Calculated properties

Within r2SCAN+U, RbCdVF6 (rubidium cadmium vanadium fluoride) (Imma) is found to have a formation energy of -2.96 eV/atom.